1. tetragonal AlGaIn2As4 (P-42m), neutral Al antisite on the In site, 32-atom cell, chemical potentials of the pure elements: PET-OMat-S (machine-learned potential) defect formation energy -0.48 eV
2. monoclinic Al3GaO6 (Cm), neutral vacant O site (site 1 of 6), 30-atom cell, chemical potentials of the pure elements: DFT (PBEsol) defect formation energy 6.56 eV
3. tetragonal ZnCdS2 (P-4m2), neutral interstitial O atom, 32-atom cell, chemical potentials of the pure elements: DFT (PBEsol) defect formation energy -0.07 eV
4. orthorhombic Y4SeSTe4 (Imm2), neutral interstitial O atom, 30-atom cell, chemical potentials of the pure elements: DFT-LDA defect formation energy -5.06 eV
5. GeSi5 (P3m1), neutral Ge vacancy, 24-atom cell, Ge-rich: DFT (PBEsol) (remark: doubtful: it includes the strain energy of another functional's geometry) defect formation energy 3.40 eV
6. hP12-tungsten diboride, neutral vacant B site (site 1 of 3), 48-atom supercell, B-rich conditions: SevenNet-0 (machine-learned potential) defect formation energy 1.51 eV
7. Al4C3 (C2/m), neutral C vacancy (5-fold site), under +1.2% of biaxial strain in the (11-20) plane, 28-atom cell, Al-rich: DFT (PBE) defect formation energy 2.52 eV
8. Ti4InAlC2 (P-6m2), neutral Al-on-Ti antisite (site 1 of 2), 32-atom cell, from the pure elements: RPBE (remark: doubtful: it includes the strain energy of another functional's geometry) defect formation energy 1.85 eV
9. hexagonal Nb2S3Se (P-6m2), neutral vacant Nb site (site 1 of 3), 36-atom cell, chemical potentials of the pure elements: PET-OMat-S (machine-learned potential) (remark: doubtful: it includes the strain energy of another functional's geometry) defect formation energy 4.06 eV
10. monoclinic Ta3Ge5Si (C2), neutral vacant Ta site (next to 9 Ge and 1 Si), 27-atom cell, chemical potentials of the pure elements: DFT (PBE) defect formation energy 2.22 eV
11. C54 titanium disilicide, neutral vacant Ti site, 36-atom supercell, Si-rich conditions: DFT (PBE) (remark: doubtful: it includes the strain energy of another functional's geometry) defect formation energy 2.15 eV
12. trigonal CuNiCo (P3m1), neutral Ni antisite on the Co site, 27-atom cell, chemical potentials of the pure elements: PET-OMat-S (machine-learned potential) defect formation energy -0.09 eV
13. w-BN (P63mc), neutral N interstitial, 36-atom cell, N-rich: PET-OMat-S (machine-learned potential) defect formation energy 8.35 eV
14. Al3InSb4 (P-43m), neutral O interstitial, 32-atom cell, from the pure elements: MACE-MPA-0 (machine-learned potential) (remark: doubtful) defect formation energy -1.99 eV
15. LiAuO (Cmme), neutral Li vacancy, 24-atom cell, from the pure elements: vdW-DF-cx (remark: doubtful: it includes the strain energy of another functional's geometry) defect formation energy 3.41 eV
16. V2MoRu (Fm-3m), neutral Mo vacancy, 32-atom cell, from the pure elements: r2SCAN meta-GGA defect formation energy 2.37 eV
17. triclinic AlInAs2 (P1), neutral vacant In site (site 2 of 3), 24-atom cell, chemical potentials of the pure elements: r2SCAN meta-GGA defect formation energy 3.80 eV
18. 6R-tantalum(IV) sulfide (R3m), neutral interstitial H atom, 24-atom supercell, Ta-rich conditions: PET-MAD-S 1.6 (machine-learned potential) (remark: doubtful: it includes the strain energy of another functional's geometry) defect formation energy -0.05 eV
19. trigonal BaSb2O6 (barium antimonate) (P-31m), neutral vacant Sb site, 27-atom cell, chemical potentials of the pure elements: SevenNet-0 (machine-learned potential) defect formation energy 12.29 eV
20. AlNbCSi (R3m), neutral Al-on-Si antisite, 28-atom cell, from the pure elements: vdW-DF-cx (remark: doubtful: it includes the strain energy of another functional's geometry) defect formation energy 0.13 eV
21. WP2 (C2/m), neutral P vacancy (8-fold site), 36-atom cell, P-rich: DFT (PBEsol) defect formation energy 2.52 eV
22. trigonal Hg3Cd3S2Se4 (P3m1), neutral vacant Hg site (site 2 of 3), 36-atom cell, chemical potentials of the pure elements: DFT-LDA (remark: doubtful: it includes the strain energy of another functional's geometry) defect formation energy 2.53 eV
23. B1 zirconium monocarbide, neutral Zr self-interstitial, 32-atom supercell, C-rich conditions: SevenNet-0 (machine-learned potential) defect formation energy 9.60 eV
24. trigonal Sn3Si5C4Ge4 (P3m1), neutral vacant Ge site (site 4 of 4), 48-atom cell, chemical potentials of the pure elements: TPSS (remark: doubtful: it includes the strain energy of another functional's geometry) defect formation energy -2.13 eV